TiTaGe₂Si₂(100) surface (space group C2, No. 5), 8.5 Å film by DFT (PBE) (remark: doubtful: it includes the strain energy of another functional's geometry) => surface energy per unit area 1.65 J/m2
PtNiAl₃(112̄0) surface (space group P3m1, No. 156), 4.2 Å film by MACE-MPA-0 (machine-learned potential) => surface energy per unit area 1.38 J/m2
Ga₅P₂As₃(112̄0) surface (space group R3m, No. 160), 6.0 Å film by PET-OMAD-S (machine-learned potential) => surface energy per unit area 0.75 J/m2
SnSi₂CGe₂(100) surface (space group I4̄m2, No. 119), 3.7 Å film by DFT (PBE) (remark: doubtful: it includes the strain energy of another functional's geometry) => surface energy per unit area 0.46 J/m2
NbAs₂(100) surface (space group C2/m, No. 12), 8.1 Å film by PET-MAD-S 1.6 (machine-learned potential) => surface energy per unit area 1.46 J/m2
FeB(001) surface (space group Pnma, No. 62), 3.9 Å film by MACE-MPA-0 (machine-learned potential) => surface energy per unit area 2.81 J/m2
In₂GaSbAs₂(112̄0) surface (space group P3m1, No. 156), 4.4 Å film by SevenNet-l3i5 (machine-learned potential) => surface energy per unit area 0.36 J/m2
moncheite (PtTe₂), (112̄0)-oriented surface, 8.1 Å film by MACE-MPA-0 (machine-learned potential) => surface energy per unit area 0.67 J/m2
Te-I(0001) surface, 9.9 Å film by DFT (PBE) => surface energy per unit area 0.35 J/m2
CuZnSSe(112̄0) surface (space group P3m1, No. 156), 7.6 Å film by PBE+D4 (remark: doubtful: it includes the strain energy of another functional's geometry) => surface energy per unit area 0.63 J/m2
MgCdZnTe₃(112̄0) surface (space group P3m1, No. 156), 4.5 Å film by WC (remark: doubtful: it includes the strain energy of another functional's geometry) => surface energy per unit area 0.29 J/m2
AlN(110) surface (space group Fm3̄m, No. 225), 4.3 Å film by BLYP (remark: doubtful: it includes the strain energy of another functional's geometry) => surface energy per unit area 2.93 J/m2
HfNi₂Si₂(100) surface (space group I4/mmm, No. 139), 5.6 Å film by PET-OMat-S (machine-learned potential) => surface energy per unit area 2.08 J/m2
alpha-cristobalite SiO₂(001) surface (space group P4₃2₁2, No. 96), 8.8 Å film by MACE-MPA-0 (machine-learned potential) => surface energy per unit area 1.90 J/m2; vs expt.: SiO2 (amorphous): mean surface energy 0.27 J/m² (surface enthalpy)
Li₃Mo₂AlO₆(100) surface (space group C2/m, No. 12), 9.0 Å film by DFT (PBE) (remark: doubtful: it includes the strain energy of another functional's geometry) => surface energy per unit area 2.22 J/m2
cubic BaCl₂(111) surface, 12.5 Å film by DFT (r2SCAN) => surface energy per unit area 0.22 J/m2
cubic ZnSe(110) surface, 12.2 Å film by DFT (PBE) => surface energy per unit area 0.32 J/m2; vs expt.: surface energy 0.6 J/m² ((110) face, fracture energy, fracture experiments)
zinc-blende CuCl (space group F-43m), (110) surface, 9.6 Å film by DFT (PBE) (remark: doubtful: the cells may differ in a second way, such as a distortion that only some of them made, so their differences needn't come from the stated change) => surface energy per unit area -0.03 J/m2
B4 MgO(112̄0) surface, 6.6 Å film by revPBE+D3(BJ) (remark: doubtful: it includes the strain energy of another functional's geometry) => surface energy per unit area 1.95 J/m2; vs expt.: MgO (Fm-3m): mean surface energy 1.2 J/m² (approximate experimental value)
wurtzite AlP (space group P63mc), (10-10) surface, 13.5 Å film by DFT (PBEsol) => surface energy per unit area 0.90 J/m2
Ga₂PAs(112̄0) surface (space group P3m1, No. 156), 3.9 Å film by DFT-LDA (remark: doubtful: it includes the strain energy of another functional's geometry) => surface energy per unit area 0.72 J/m2
Ag₃Zn(111) surface (space group Pm3̄m, No. 221), 6.9 Å film by DFT (PBEsol) => surface energy per unit area 0.98 J/m2
VMoN₂(112̄0) surface (space group P6̄m2, No. 187), 4.2 Å film by PET-MAD-S 1.6 (machine-learned potential) => surface energy per unit area 2.83 J/m2
4H-Ag(0001) surface (space group P6₃/mmc, No. 194), 11.9 Å film by PW91 (remark: doubtful: it includes the strain energy of another functional's geometry) => surface energy per unit area 0.72 J/m2; vs expt.: Ag (Fm-3m): mean surface energy 1.13 J/m² (solid-vapor)